Calculated properties

Calculations on an O atom (bonded to 1 In and 3 Zn; 3.59 Å from the defect) at interstitial H (charge -1; as a hydroxyl; nearest metals Zn at 2.4 Å, Zn at 2.4 Å, In at 2.5 Å, In at 2.6 Å and Zn at 3.4 Å) in In-Zn-O in the amorphous phase (In:Zn at. ratio 1:3) with LAK on r2SCAN geometries (remark: such values missed their lab check; a learned potential made the glass; it may ionize in a larger cell; metals trap two of the electrons, and in HSE06 such forms are almost never as stable as charge +1) yield a quadrupole coupling C_Q of ¹⁷O of -2.77 MHz. With LAK on r2SCAN geometries, we obtain for an O atom (bonded to 1 In and 2 Ga; 3.16 Å from the defect) at interstitial H (charge -1; as a hydroxyl; nearest metals Zn at 2.4 Å, Zn at 2.4 Å, In at 2.5 Å, Ga at 2.6 Å and In at 2.6 Å) in amorphous phase of InGaZnO4 (270 K/ps quench) (remark: such values missed their lab check; a learned potential made the glass; metals trap two of the electrons, and in HSE06 such forms are almost never as stable as charge +1) a quadrupole coupling C_Q of ¹⁷O of 3.10 MHz. With HSE06 on r2SCAN geometries, we obtain for an O atom (bonded to 2 In and 1 Ga at 1.86 to 2.17 Å) in amorphous InGaZnO_x (In/Ga/Zn molar ratio 1/2/1) (defect-free, quenched sample 3) (remark: such values missed their lab check; a learned potential made the glass) a quadrupole coupling C_Q of ¹⁷O of 3.89 MHz. Calculations on an O atom (bonded to 1 Ga and 2 Zn; 3.71 Å from the defect) at interstitial H (charge -1; as a hydroxyl; nearest metals Ga at 2.3 Å, Zn at 2.4 Å, Zn at 2.5 Å, Ga at 2.6 Å and In at 2.8 Å) in amorphous In-Ga-Zn oxide (In:Ga:Zn = 1:1:2) with LAK on r2SCAN geometries (remark: such values missed their lab check; a learned potential made the glass; metals trap two of the electrons, and in HSE06 such forms are almost never as stable as charge +1; includes a lasting rearrangement of the glass; the sign means little, as η is near 1) yield a quadrupole coupling C_Q of ¹⁷O of 4.23 MHz. Calculations on an O atom (bonded to 3 Ga; 3.26 Å from the defect) at interstitial H (charge -1; as H on metal; nearest metals Ga at 1.5 Å, Ga at 3.0 Å, Ga at 3.1 Å, Ga at 3.1 Å and Ga at 3.2 Å) in am-Ga2O3 with r2SCAN (remark: such values missed their lab check; a learned potential made the glass; usually not the lowest form at this charge) yield a quadrupole coupling C_Q of ¹⁷O of 5.40 MHz and a field-gradient asymmetry η of 0.27. Calculations on an O atom (bonded to 3 In; 3.09 Å from the defect) at an O vacancy holding two H (charge 0; as two H on metals; the missing O was bonded to 1 In and 2 Ga; nearest metals Ga at 1.8 Å, In at 2.2 Å, Ga at 2.5 Å, Ga at 2.9 Å and Ga at 3.5 Å) in In-Ga-O in the amorphous phase (In:Ga at. ratio 3:1) with LAK on r2SCAN geometries (remark: such values missed their lab check; a learned potential made the glass) yield a quadrupole coupling C_Q of ¹⁷O of 5.83 MHz. Calculations on an O atom (bonded to 2 In, 1 Ga and 1 Zn; 3.52 Å from the defect) at an O vacancy (charge 0; the missing O was bonded to 4 In; nearest metals In at 1.8 Å, In at 2.2 Å, In at 2.3 Å, In at 2.5 Å and In at 3.7 Å) in amorphous In-Ga-Zn oxide (In:Ga:Zn = 5:1:3) with HSE06 on r2SCAN geometries (remark: such values missed their lab check; a learned potential made the glass) yield a quadrupole coupling C_Q of ¹⁷O of 2.20 MHz. Calculations on an O atom (bonded to 3 In and 1 Ga at 2.00 to 2.40 Å) in In-Ga-O in the amorphous phase (In:Ga at. ratio 1:1) (defect-free, quenched sample 2) with r2SCAN (remark: such values missed their lab check; a learned potential made the glass) yield a quadrupole coupling C_Q of ¹⁷O of 3.11 MHz and a field-gradient asymmetry η of 0.82. With HSE06 on r2SCAN geometries, we obtain for an O atom (bonded to 5 In; 2.93 Å from the defect) at interstitial H (charge -1; as a hydroxyl; nearest metals In at 2.6 Å, In at 2.7 Å, In at 2.8 Å, In at 2.9 Å and In at 2.9 Å) in In-Zn-O in the amorphous phase (In:Zn at. ratio 5:1) (remark: such values missed their lab check; a learned potential made the glass; it may ionize in a larger cell; metals trap two of the electrons, and in HSE06 such forms are almost never as stable as charge +1; includes a lasting rearrangement of the glass) a quadrupole coupling C_Q of ¹⁷O of -1.88 MHz. With LAK on r2SCAN geometries, we obtain for an O atom (bonded to 2 In and 2 Zn at 2.00 to 2.23 Å) in In-Zn-O in the amorphous phase (In:Zn at. ratio 1:5) (defect-free, quenched sample 1) (remark: such values missed their lab check; a learned potential made the glass) a quadrupole coupling C_Q of ¹⁷O of -1.50 MHz. With r2SCAN, we obtain for an O atom (bonded to 1 In, 1 Ga and 2 Zn; 2.99 Å from the defect) at an O vacancy holding one H (charge -1; as H on metal; the missing O was bonded to 2 In and 1 Zn; nearest metals In at 1.6 Å, In at 2.1 Å, In at 2.2 Å, Zn at 2.6 Å and Zn at 3.1 Å) in amorphous In-Ga-Zn oxide (In:Ga:Zn = 3:1:1) (remark: such values missed their lab check; a learned potential made the glass; it may ionize in a larger cell; metals trap two of the electrons, and in HSE06 such forms are almost never as stable as charge +1) a quadrupole coupling C_Q of ¹⁷O of 1.62 MHz and a field-gradient asymmetry η of 0.38. Calculations on an O atom (bonded to 3 In at 2.02 to 2.19 Å) in amorphous In2O3 (defect-free, quenched sample 3) with r2SCAN (remark: such values missed their lab check; a learned potential made the glass) yield a quadrupole coupling C_Q of ¹⁷O of 5.12 MHz and a field-gradient asymmetry η of 0.52. Calculations on an O atom (bonded to 1 In, 1 Ga and 1 Zn at 1.86 to 2.10 Å) in amorphous InGaZnO_x (In/Ga/Zn molar ratio 2/1/1) (defect-free, quenched sample 3) with r2SCAN (remark: such values missed their lab check; a learned potential made the glass) yield a quadrupole coupling C_Q of ¹⁷O of 5.13 MHz and a field-gradient asymmetry η of 0.36. Calculations on an O atom (bonded to 2 In and 2 Zn at 1.91 to 2.20 Å) in In-Zn-O in the amorphous phase (In:Zn at. ratio 1:1) (defect-free, quenched sample 1) with HSE06 on r2SCAN geometries (remark: such values missed their lab check; a learned potential made the glass) yield a quadrupole coupling C_Q of ¹⁷O of -2.43 MHz. Calculations on an O atom (bonded to 2 Ga and 1 Zn at 1.84 to 2.05 Å) in amorphous InGaZnO_x (In/Ga/Zn molar ratio 2/1/3) (defect-free, quenched sample 2) with HSE06 on r2SCAN geometries (remark: such values missed their lab check; a learned potential made the glass) yield a quadrupole coupling C_Q of ¹⁷O of -4.43 MHz. With HSE06 on r2SCAN geometries, we obtain for an O atom (bonded to 2 Ga and 1 Zn; 3.09 Å from the defect) at an O vacancy holding one H (charge -1; as H on metal; the missing O was bonded to 2 Ga and 1 Zn; nearest metals Zn at 1.6 Å, Ga at 1.8 Å, Zn at 3.0 Å, Ga at 3.2 Å and Zn at 3.3 Å) in Ga-Zn-O in the amorphous phase (Ga:Zn at. ratio 1:2) (remark: such values missed their lab check; a learned potential made the glass; metals trap two of the electrons, and in HSE06 such forms are almost never as stable as charge +1) a quadrupole coupling C_Q of ¹⁷O of 4.51 MHz. With r2SCAN with semicore states, we obtain for an O atom (bonded to 2 In and 2 Ga at 1.91 to 2.26 Å) in amorphous InGaZnO_x (In/Ga/Zn molar ratio 2/2/1) (defect-free, quenched sample 3) (remark: such values missed their lab check; a learned potential made the glass) a quadrupole coupling C_Q of ¹⁷O of -2.41 MHz. With r2SCAN, we obtain for an O atom (of a hydroxyl; neighbours In at 2.12 Å (which has 6 O), In at 2.12 Å (5 O); H at 0.992 Å; 0.99 Å from the defect) at interstitial H (charge -1; as a hydroxyl; nearest metals In at 2.6 Å, In at 2.6 Å, In at 2.6 Å, In at 2.7 Å and In at 3.4 Å) in amorphous In-Ga-Zn oxide (In:Ga:Zn = 10:1:1) (remark: such values missed their lab check; a learned potential made the glass; it may ionize in a larger cell; metals trap two of the electrons, and in HSE06 such forms are almost never as stable as charge +1) a quadrupole coupling C_Q of ¹⁷O of 6.84 MHz and a field-gradient asymmetry η of 0.48. With r2SCAN with semicore states, we obtain for an O atom (bonded to 2 In and 2 Zn at 1.94 to 2.19 Å) in amorphous In-Ga-Zn oxide (In:Ga:Zn = 4:1:1) (defect-free, quenched sample 2) (remark: such values missed their lab check; a learned potential made the glass) a quadrupole coupling C_Q of ¹⁷O of -3.14 MHz. Calculations on an O atom (bonded to 3 In and 1 Zn; 3.05 Å from the defect) at interstitial H (charge -1; as H on metal; nearest metals Zn at 1.7 Å, Zn at 1.7 Å, In at 3.0 Å, In at 3.2 Å and Ga at 3.3 Å) in amorphous InGaZnO_x (In/Ga/Zn molar ratio 3/1/2) with HSE06 on r2SCAN geometries (remark: such values missed their lab check; a learned potential made the glass; the structure isn't a minimum in HSE06; usually not the lowest form at this charge; includes a lasting rearrangement of the glass) yield a quadrupole coupling C_Q of ¹⁷O of 1.50 MHz. With HSE06 on r2SCAN geometries, we obtain for an O atom (bonded to 1 Ga and 3 Zn; 3.55 Å from the defect) at interstitial H (charge -1; as H on metal; nearest metals Ga at 1.6 Å, Ga at 2.3 Å, Zn at 2.6 Å, Zn at 3.1 Å and Zn at 3.3 Å) in amorphous In-Ga-Zn oxide (In:Ga:Zn = 1:3:6) (remark: such values missed their lab check; a learned potential made the glass; usually not the lowest form at this charge) a quadrupole coupling C_Q of ¹⁷O of 1.32 MHz. Calculations on an O atom (bonded to 3 Ga; 3.26 Å from the defect) at interstitial H (charge -1; as a hydroxyl; nearest metals Ga at 2.5 Å, Ga at 2.5 Å, Ga at 2.7 Å, Ga at 3.0 Å and Ga at 3.1 Å) in In-Ga-O in the amorphous phase (In:Ga at. ratio 1:5) with LAK on r2SCAN geometries (remark: such values missed their lab check; a learned potential made the glass; metals trap two of the electrons, and in HSE06 such forms are almost never as stable as charge +1; includes a lasting rearrangement of the glass) yield a quadrupole coupling C_Q of ¹⁷O of 5.97 MHz. With r2SCAN, we obtain for an O atom (bonded to 2 In and 1 Ga at 1.85 to 2.25 Å) in amorphous InGaZnO_x (In/Ga/Zn molar ratio 5/1/6) (defect-free, quenched sample 1) (remark: such values missed their lab check; a learned potential made the glass) a quadrupole coupling C_Q of ¹⁷O of 4.66 MHz and a field-gradient asymmetry η of 0.62. With r2SCAN, we obtain for an O atom (of a hydroxyl; neighbours Ga at 1.93 Å (which has 5 O), Zn at 2.12 Å (5 O), In at 2.27 Å (5 O); H at 1.017 Å; 1.02 Å from the defect) at an O vacancy holding two H (charge +2; as one H on metal and a hydroxyl; the missing O was bonded to 2 In, 1 Ga and 1 Zn; nearest metals Zn at 1.9 Å, In at 2.2 Å, Ga at 2.4 Å, In at 2.6 Å and Zn at 3.2 Å) in amorphous InGaZnO_x (In/Ga/Zn molar ratio 2/1/2) (remark: such values missed their lab check; a learned potential made the glass; the sign means little, as η is near 1) a quadrupole coupling C_Q of ¹⁷O of 3.42 MHz and a field-gradient asymmetry η of 0.84. Calculations on an O atom (bonded to 3 In and 1 Zn; to 1 In and 2 Zn without the defect; 2.63 Å from the defect) at interstitial H (charge -1; as H on metal; nearest metals Zn at 1.6 Å, Zn at 1.7 Å, In at 3.0 Å, Zn at 3.3 Å and In at 3.4 Å) in In-Zn-O in the amorphous phase (In:Zn at. ratio 2:1) with r2SCAN (remark: such values missed their lab check; a learned potential made the glass; usually not the lowest form at this charge; the sign means little, as η is near 1) yield a quadrupole coupling C_Q of ¹⁷O of 2.20 MHz and a field-gradient asymmetry η of 0.96. With HSE06 on r2SCAN geometries, we obtain for an O atom (bonded to 1 In and 2 Ga; 2.91 Å from the defect) at an O vacancy holding two H (charge +2; as one H on metal and a hydroxyl; the missing O was bonded to 4 Ga; nearest metals Ga at 1.8 Å, Ga at 2.0 Å, Ga at 2.2 Å, Ga at 2.2 Å and Ga at 3.3 Å) in In-Ga-O in the amorphous phase (In:Ga at. ratio 1:2) (remark: such values missed their lab check; a learned potential made the glass) a quadrupole coupling C_Q of ¹⁷O of 5.76 MHz.